- a-In–Ga–Zn–O with cation ratio In:Ga:Zn = 1:4:1, O atom (bonded to 3 Ga; 2.78 Å from the defect) at interstitial H (charge +1; as a hydroxyl; nearest metals Ga at 2.3 Å, Ga at 2.4 Å, Ga at 2.7 Å, Ga at 3.0 Å and Ga at 3.0 Å): LAK on r2SCAN geometries (remark: such values missed their lab check; a learned potential made the glass) ¹⁷O quadrupole coupling constant (C_Q) 4.07 MHz
- a-In-Zn-O (cation ratio In:Zn = 2:1), O atom (bonded to 3 In and 1 Zn; 2.97 Å from the defect) at interstitial H (charge -1; as a hydroxyl; nearest metals In at 2.4 Å, In at 2.5 Å, In at 2.6 Å, Zn at 2.6 Å and In at 2.9 Å): LAK on r2SCAN geometries (remark: such values missed their lab check; a learned potential made the glass; the structure isn't a minimum in HSE06; it may ionize in a larger cell; metals trap two of the electrons, and in HSE06 such forms are almost never as stable as charge +1; includes a lasting rearrangement of the glass; the sign means little, as η is near 1) ¹⁷O quadrupole coupling constant (C_Q) 1.73 MHz
- a-In–Ga–Zn–O with cation ratio In:Ga:Zn = 4:2:3, O atom (bonded to 1 In and 3 Zn; 2.94 Å from the defect) at an O vacancy (charge 0; the missing O was bonded to 1 In, 1 Ga and 2 Zn; nearest metals Ga at 1.5 Å, Zn at 1.7 Å, Zn at 2.1 Å, In at 2.4 Å and Zn at 3.4 Å): HSE06 on r2SCAN geometries (remark: such values missed their lab check; a learned potential made the glass) ¹⁷O quadrupole coupling constant (C_Q) 2.16 MHz
- a-In–Ga–Zn–O with cation ratio In:Ga:Zn = 2:1:2, O atom (bonded to 3 In and 1 Zn; 3.29 Å from the defect) at interstitial H (charge -1; as a hydroxyl; nearest metals Zn at 2.4 Å, In at 2.5 Å, Zn at 2.7 Å, In at 2.9 Å and In at 3.0 Å): HSE06 on r2SCAN geometries (remark: such values missed their lab check; a learned potential made the glass; it may ionize in a larger cell; metals trap two of the electrons, and in HSE06 such forms are almost never as stable as charge +1) ¹⁷O quadrupole coupling constant (C_Q) 2.39 MHz
- a-Ga-Zn-O (cation ratio Ga:Zn = 5:1), O atom (bonded to 4 Ga; 3.08 Å from the defect) at an O vacancy holding one H (charge -1; as H on metal; the missing O was bonded to 3 Ga; nearest metals Ga at 1.6 Å, Ga at 1.7 Å, Ga at 2.1 Å, Ga at 3.2 Å and Ga at 3.6 Å): r2SCAN meta-GGA (remark: such values missed their lab check; a learned potential made the glass; metals trap two of the electrons; the sign means little, as η is near 1) ¹⁷O quadrupole coupling constant (C_Q) -2.12 MHz, EFG asymmetry parameter η 0.95
- amorphous In-Ga-Zn oxide (In:Ga:Zn = 10:1:1), O atom (bonded to 2 In and 1 Zn; to 3 In and 1 Zn without the defect; 3.31 Å from the defect) at an O vacancy (charge +2; the missing O was bonded to 2 In and 1 Zn; nearest metals In at 2.4 Å, Zn at 2.5 Å, In at 2.6 Å, In at 3.3 Å and In at 3.6 Å): LAK on r2SCAN geometries (remark: such values missed their lab check; a learned potential made the glass; the structure isn't a minimum in HSE06; includes a lasting rearrangement of the glass) ¹⁷O quadrupole coupling constant (C_Q) 5.36 MHz
- a-Ga-Zn-O (cation ratio Ga:Zn = 2:1), O atom (bonded to 2 Ga and 1 Zn; 3.11 Å from the defect) at an O vacancy holding one H (charge +1; as H on metal; the missing O was bonded to 2 Ga and 1 Zn; nearest metals Ga at 2.1 Å, Zn at 2.4 Å, Ga at 2.5 Å, Ga at 2.6 Å and Zn at 3.2 Å): r2SCAN meta-GGA (remark: such values missed their lab check; a learned potential made the glass) ¹⁷O quadrupole coupling constant (C_Q) 5.36 MHz, EFG asymmetry parameter η 0.33
- amorphous In-Ga-Zn oxide (In:Ga:Zn = 3:2:1), O atom (bonded to 2 In and 1 Zn; 3.61 Å from the defect) at interstitial H (charge +1; as a hydroxyl; nearest metals Zn at 2.4 Å, In at 2.5 Å, Zn at 2.5 Å, Ga at 2.6 Å and Zn at 2.7 Å): LAK on r2SCAN geometries (remark: such values missed their lab check; a learned potential made the glass; the sign means little, as η is near 1) ¹⁷O quadrupole coupling constant (C_Q) 4.09 MHz
- amorphous In-Ga oxide (In:Ga = 1:5), O atom (bonded to 1 In and 2 Ga; 3.44 Å from the defect) at interstitial H (charge +1; as a hydroxyl; nearest metals Ga at 2.5 Å, Ga at 2.6 Å, In at 2.8 Å, Ga at 2.8 Å and In at 2.9 Å): HSE06 on r2SCAN geometries (remark: such values missed their lab check; a learned potential made the glass) ¹⁷O quadrupole coupling constant (C_Q) 4.80 MHz
- a-In–Ga–Zn–O with cation ratio In:Ga:Zn = 3:1:1, O atom (bonded to 3 In and 1 Zn at 1.96 to 2.18 Å), no defects, quench #7: HSE06 on r2SCAN geometries (remark: such values missed their lab check; a learned potential made the glass) ¹⁷O quadrupole coupling constant (C_Q) 1.51 MHz
- amorphous In-Zn oxide (In:Zn = 1:5), O atom (bonded to 4 Zn; 1.69 Å from the defect) at an O vacancy (charge +2; the missing O was bonded to 1 In and 3 Zn; nearest metals Zn at 1.7 Å, Zn at 1.9 Å, Zn at 2.5 Å, In at 2.7 Å and Zn at 3.3 Å): LAK on r2SCAN geometries (remark: such values missed their lab check; a learned potential made the glass; includes a lasting rearrangement of the glass) ¹⁷O quadrupole coupling constant (C_Q) -2.82 MHz
- a-In-Zn-O (cation ratio In:Zn = 1:2), O atom (bonded to 1 In and 3 Zn; 2.98 Å from the defect) at an O vacancy holding two H (charge 0; as two H on metals; the missing O was bonded to 2 In and 2 Zn; nearest metals In at 2.1 Å, Zn at 2.2 Å, Zn at 2.4 Å, In at 2.8 Å and Zn at 3.0 Å): LAK on r2SCAN geometries (remark: such values missed their lab check; a learned potential made the glass; includes a lasting rearrangement of the glass) ¹⁷O quadrupole coupling constant (C_Q) -2.25 MHz